Calculated properties

La8RuAl2 in C2/m was studied in r2SCAN, where its average Bader charge of La equals 0.68 e, its average Bader charge of Ru equals -2.11 e and its average Bader charge of Al equals -1.68 e.

lanthanum cobalt palladium germanide (La2CoPd3Ge4) in P4mm was studied in r2SCAN, where its ρλ figure of merit along the worst transport axis equals 41.5 ×10⁻¹⁶ Ω m².

intermetallic RuCuAl2 in P4/mmm was studied in r2SCAN, where its shortest Cu–Al bond length equals 2.57 Å and its shortest Ru–Al bond length equals 2.57 Å.

thallium thulium yttrium sulfide (Tl3TmY2S6) in C2/m was studied in r²SCAN+rVV10, where its VBM-referenced center of mass of the occupied S 3p partial DOS equals -2.63 eV.

Experimentally, SnSe (orthorhombic distorted rock salt, Pnma) has a density of 6.18 g/cm³ (300 K). SnSe in Cmcm was studied in r²SCAN+rVV10 (remark: elastically unstable), where its density ρ equals 4.91 g/cm^3.

intermetallic Pd9Cu2Au in P4/mmm was studied in r²SCAN+SOC, where its orbital moment per Au atom (M ∥ c) equals 0.007 μ_B and its orbital moment of Au for a-axis magnetisation equals 0.004 μ_B.

Sr4N2IBr in R-3m was studied in r²SCAN+rVV10, where its heat of formation equals -1.46 eV per atom.

Within r2SCAN, intermetallic AgZn2Ga in R3m is found to have an Ag 4d PDOS per atom integrated over occupied states of 9.9, a band center ε_4d − EF of occupied Ag states of -5.36 eV, a Zn 3d PDOS per atom integrated over occupied states of 10, a band center ε_3d − EF of occupied Zn states of -7.84 eV, a Ga 4s PDOS per atom integrated over occupied states of 1.4 and a band center ε_4s − EF of occupied Ga states of -6.00 eV.

Within r²SCAN+rVV10 shifted to the HSE06 gap, C15H10ClNO2 in P-1 is found to have a refractive index in the long-wavelength limit of 1.85, an electronic dielectric constant of 3.42, a real part of the complex refractive index at 589 nm of 1.94, a Δn (long-wavelength limit) of 0.395, a Δn at 589 nm of 0.484 and a direct optical absorption onset E_onset at 1 μm⁻¹ of 2.57 eV.

Within r2SCAN, Cu2RhSeS2 in C2/m is found to have an ε2^inter(3 eV) of 8.0 and an ε2^inter(5 eV) of 5.2.

lithium dysprosium holmium telluride (Li4Dy3HoTe8) in R-3m was studied in r²SCAN+rVV10, where its volume per atom equals 28.2 A^3/atom.

Within r²SCAN+rVV10, CsAgIn2Cl8 in R-3 is found to have an ab-plane hole mass of 12 m_e.